First-principles data

Task: estimate the DFT (PBEsol) result for the V(Ca) (q = 0) defect (site 1 of 4) in PtRhCa₆ in Amm2, #38 (24-atom cell, from the pure elements).
Answer: defect formation enthalpy ΔH_f 2.05 eV

Task: estimate the r2SCAN meta-GGA result for the V(Rb) (q = 0) defect in OsRb₂O₂F₄ in C2/m, #12 (36-atom cell, from the pure elements).
Answer: defect formation enthalpy ΔH_f 4.76 eV

Q: What does HSE06 hybrid DFT give for the V(S) (q = 0) defect (site 1 of 3) in Zn₂Cd₂S₃Te in Pm, #6 (32-atom cell, from the pure elements) (remark: doubtful: it includes the strain energy of another functional's geometry)?
A: The defect formation enthalpy ΔH_f is 3.37 eV.

Q: What does DFT (PBEsol) give for the Sc(Ga) (q = 0) defect (site 1 of 4) in AlGa₄ScN₆ in P3m1, #156 (36-atom cell, from the pure elements)?
A: The defect formation enthalpy ΔH_f is -1.95 eV.

Task: estimate the PET-OMat-S (machine-learned potential) result for the V(Al) (q = 0) defect (site 3 of 3) in Al₅Rh₆Ti in Cmmm, #65 (36-atom cell, from the pure elements).
Answer: defect formation enthalpy ΔH_f 1.93 eV

Q: What does r2SCAN+D4 give for the V(Cs) (q = 0) defect (next to 4 Bi and 7 Cs) in ordered Cs₂.₅K₀.₅Bi in P6̄m2, #187 (32-atom cell, from the pure elements)?
A: The defect formation enthalpy ΔH_f is 0.95 eV.

Task: estimate the r2SCAN+rVV10 result for the Cu(Co) (q = 0) defect in Al₆Cu₂CoIr in P3m1, #156 (40-atom cell, from the pure elements) (remark: doubtful: it includes the strain energy of another functional's geometry).
Answer: defect formation enthalpy ΔH_f 0.36 eV

Task: estimate the LAK result for a neutral Ge vacancy (next to 2 Si and 2 Sn) in Sn5Ge3Si4 in P1 (24-atom cell, from the pure elements) (remark: doubtful).
Answer: defect formation enthalpy ΔH_f 1.30 eV

Q: What does PET-OMAD-S (machine-learned potential) give for a neutral Ti vacancy in Hf2Ti2VN5 in R-3m (40-atom cell, from the pure elements)?
A: The defect formation enthalpy ΔH_f is 3.21 eV.

Q: What does DFT-LDA give for the N(S) (q = 0) defect in PbC₂N₂S₂ in C2/c, #15 (28-atom cell, from the pure elements) (remark: doubtful: it includes the strain energy of another functional's geometry)?
A: The defect formation enthalpy ΔH_f is 1.79 eV.

Q: What does DFT (PBEsol) give for the V(Ge) (q = 0) defect in GaFe₃Ge₂ in P6/mmm, #191 (36-atom cell, from the pure elements)?
A: The defect formation enthalpy ΔH_f is 2.96 eV.

Task: estimate the r2SCAN meta-GGA result for the Zn(Sb) (q = 0) defect (4-fold site) in Zn₂Cu₂Ca₃Sb₄ in P3̄m1, #164 (44-atom cell, from the pure elements).
Answer: defect formation enthalpy ΔH_f 1.93 eV